Formula & Symmetry & System & Method & Net spin on all the In atoms [electrons] & Net spin on all the O atoms [electrons] & Net spin on all the Os atoms [electrons] \\
\hline
bixbyite In2O3 & Ia-3 & Os on In's site, charge +1, spin 1, on the In site with 6 O at a mean 2.18 Å, about Ci symmetry & r2SCAN on HSE06 geometries & 0.06 & 0.45 & 1.49 \\